At the DFT-r2SCAN level, Y2ZnGa3 (P3m1) shows an unscreened plasma frequency of 4.14 eV, an rms electron group velocity at E_F of 5.34 ×10⁵ m/s, a ρ_0λ product of 16.3 ×10⁻¹⁶ Ω m², a minimum plasma energy ħω_p of 4.07 eV, a maximum plasma frequency of 4.18 eV and a product of bulk resistivity and mean free path (ρ_0λ) along the optimal axis of 16.0 ×10⁻¹⁶ Ω m².
At the DFT-r2SCAN level, LaRh2Si (Cmcm) shows an unscreened plasma frequency of 3.21 eV, an rms electron group velocity at E_F of 4.33 ×10⁵ m/s, a ρ_0λ product of 21.5 ×10⁻¹⁶ Ω m², a minimum plasma energy ħω_p of 2.45 eV, a maximum plasma frequency of 3.75 eV and a product of bulk resistivity and mean free path (ρ_0λ) along the optimal axis of 16.2 ×10⁻¹⁶ Ω m².
At the r2SCAN+rVV10 level, Bi2Ge3S6 (R3m) shows an unscreened plasma frequency of 1.34 eV, an rms electron group velocity at E_F of 3.13 ×10⁵ m/s, a ρ_0λ product of 85.9 ×10⁻¹⁶ Ω m², a minimum plasma energy ħω_p of 0.57 eV, a maximum plasma frequency of 1.60 eV and a product of bulk resistivity and mean free path (ρ_0λ) along the optimal axis of 61.1 ×10⁻¹⁶ Ω m².
According to DFT-r2SCAN, YNiAu (C2/m) has an unscreened plasma frequency of 3.80 eV, an rms electron group velocity at E_F of 3.85 ×10⁵ m/s, a ρ_0λ product of 14.2 ×10⁻¹⁶ Ω m², a minimum plasma energy ħω_p of 2.77 eV, a maximum plasma frequency of 4.41 eV and a product of bulk resistivity and mean free path (ρ_0λ) along the optimal axis of 10.6 ×10⁻¹⁶ Ω m².
According to DFT-r2SCAN, AgNb3S6 (P63/mcm) has an unscreened plasma frequency of 2.49 eV, an rms electron group velocity at E_F of 2.87 ×10⁵ m/s, a ρ_0λ product of 23.8 ×10⁻¹⁶ Ω m², a minimum plasma energy ħω_p of 0.92 eV, a maximum plasma frequency of 2.98 eV and a product of bulk resistivity and mean free path (ρ_0λ) along the optimal axis of 16.8 ×10⁻¹⁶ Ω m².
According to r2SCAN+rVV10, Fr3TlAs (Cmcm) has an unscreened plasma frequency of 1.82 eV, an rms electron group velocity at E_F of 3.43 ×10⁵ m/s, a ρ_0λ product of 55.0 ×10⁻¹⁶ Ω m², a minimum plasma energy ħω_p of 1.29 eV, a maximum plasma frequency of 2.48 eV and a product of bulk resistivity and mean free path (ρ_0λ) along the optimal axis of 34.5 ×10⁻¹⁶ Ω m².
According to DFT-r2SCAN, K2Cu3US5 (Cmcm) has an unscreened plasma frequency of 1.17 eV, an rms electron group velocity at E_F of 2.04 ×10⁵ m/s, a ρ_0λ product of 80.3 ×10⁻¹⁶ Ω m², a minimum plasma energy ħω_p of 0.04 eV, a maximum plasma frequency of 2.03 eV and a product of bulk resistivity and mean free path (ρ_0λ) along the optimal axis of 26.8 ×10⁻¹⁶ Ω m².
According to DFT-r2SCAN, MgHfPdIn (F-43m) has an unscreened plasma frequency of 5.09 eV, an rms electron group velocity at E_F of 7.29 ×10⁵ m/s and a ρ_0λ product of 14.0 ×10⁻¹⁶ Ω m².
According to DFT-r2SCAN, Mg2Ni2Sn (Immm) has an unscreened plasma frequency of 5.10 eV, an rms electron group velocity at E_F of 6.26 ×10⁵ m/s, a ρ_0λ product of 12.7 ×10⁻¹⁶ Ω m², a minimum plasma energy ħω_p of 3.98 eV, a maximum plasma frequency of 6.62 eV and a product of bulk resistivity and mean free path (ρ_0λ) along the optimal axis of 7.99 ×10⁻¹⁶ Ω m².
According to DFT-r2SCAN, Sc2MgZrRh4 (R-3m) has an unscreened plasma frequency of 3.85 eV, an rms electron group velocity at E_F of 6.07 ×10⁵ m/s, a ρ_0λ product of 21.5 ×10⁻¹⁶ Ω m², a minimum plasma energy ħω_p of 3.71 eV, a maximum plasma frequency of 3.92 eV and a product of bulk resistivity and mean free path (ρ_0λ) along the optimal axis of 20.8 ×10⁻¹⁶ Ω m².
At the DFT-r2SCAN level, SrLaRhO4 (I4mm) shows an unscreened plasma frequency of 0.53 eV, an rms electron group velocity at E_F of 1.91 ×10⁵ m/s, a ρ_0λ product of 399 ×10⁻¹⁶ Ω m², a minimum plasma energy ħω_p of 0.10 eV, a maximum plasma frequency of 0.65 eV and a product of bulk resistivity and mean free path (ρ_0λ) along the optimal axis of 276 ×10⁻¹⁶ Ω m².
At the r2SCAN+rVV10 level, Eu2PBr (R-3m) shows an unscreened plasma frequency of 0.90 eV, an rms electron group velocity at E_F of 1.58 ×10⁵ m/s, a ρ_0λ product of 119 ×10⁻¹⁶ Ω m², a minimum plasma energy ħω_p of 0.76 eV, a maximum plasma frequency of 0.97 eV and a product of bulk resistivity and mean free path (ρ_0λ) along the optimal axis of 103 ×10⁻¹⁶ Ω m².
According to DFT-r2SCAN, BaSr2Au (R-3m) has an unscreened plasma frequency of 1.13 eV, an rms electron group velocity at E_F of 2.60 ×10⁵ m/s, a ρ_0λ product of 112 ×10⁻¹⁶ Ω m², a minimum plasma energy ħω_p of 0.40 eV, a maximum plasma frequency of 1.36 eV and a product of bulk resistivity and mean free path (ρ_0λ) along the optimal axis of 79.8 ×10⁻¹⁶ Ω m².
According to r2SCAN+rVV10, Ag2CuTeSe4 (I-4) has an unscreened plasma frequency of 1.87 eV, an rms electron group velocity at E_F of 2.48 ×10⁵ m/s, a ρ_0λ product of 37.8 ×10⁻¹⁶ Ω m², a minimum plasma energy ħω_p of 1.54 eV, a maximum plasma frequency of 2.01 eV and a product of bulk resistivity and mean free path (ρ_0λ) along the optimal axis of 31.2 ×10⁻¹⁶ Ω m².
At the DFT-r2SCAN level, MgCoB (P4/nmm) shows an unscreened plasma frequency of 3.99 eV, an rms electron group velocity at E_F of 5.79 ×10⁵ m/s, a ρ_0λ product of 19.4 ×10⁻¹⁶ Ω m², a minimum plasma energy ħω_p of 3.00 eV, a maximum plasma frequency of 4.41 eV and a product of bulk resistivity and mean free path (ρ_0λ) along the optimal axis of 17.0 ×10⁻¹⁶ Ω m².
According to DFT-r2SCAN, Ru2AlSi (P4/mmm) has an unscreened plasma frequency of 6.65 eV, an rms electron group velocity at E_F of 7.27 ×10⁵ m/s, a ρ_0λ product of 9.60 ×10⁻¹⁶ Ω m², a minimum plasma energy ħω_p of 6.36 eV, a maximum plasma frequency of 6.79 eV and a product of bulk resistivity and mean free path (ρ_0λ) along the optimal axis of 9.25 ×10⁻¹⁶ Ω m².